amorphous SiO2 with 4.1 OH per nm², TiCl4 adsorbed on a full inhibitor layer of acetic acid (bound by AcOH + OH* → C2H3O2* + H2O; 3.4 per nm²), 1.45 nm² cell
functional: transition-state theory on r2SCAN+rVV10
remark: not checked against measurements; one patch of a glass that a learned potential made; the slab has a lower form; with estimated vibrations
Arrhenius activation energy Ea,des for desorption of the intact molecule, T = 250 °C: 0.84 eV
log10 of the pre-exponential factor for molecular desorption in s⁻¹ at 250 °C: 17.6
log10 k_des (k_des in s⁻¹) for desorption of the intact molecule at 150 °C: 7.7
log10 k_des (k_des in s⁻¹) for desorption of the intact molecule at 250 °C: 9.6
log10 k_des (k_des in s⁻¹) for desorption of the intact molecule at 350 °C: 10.9